DFT results

| formula | symmetry | case | method | remark | result |
|---|---|---|---|---|---|
| Si-I | - | Ru interstitial, in its lowest form at each charge | DD-r²SCAN | - | diagonal component of the isotropic elastic dipole tensor, P11 = P22 = P33 (charge state 0, positive for lattice expansion) 1.6 eV |
| B2 AlNi | - | Si incorporated on the Al sublattice | DFT (PBEsol) | not checked against measurements | principal value of the isotropic elastic dipole tensor, P (positive = expansive) -2.2 eV |
| diamond-cubic Ge | Fd-3m, no. 227 | Cu substitutional, in its lowest form at each charge | HSE06 hybrid DFT | the spin is unsure | diagonal component of the isotropic elastic dipole tensor, P11 = P22 = P33 (charge state 0, positive for lattice expansion) -1.1 eV |
| rock-salt ZrN | Fm-3m | Ru on Zr's site | DFT (PBEsol) | not checked against measurements | principal value of the isotropic elastic dipole tensor, P (positive = expansive) -6.8 eV |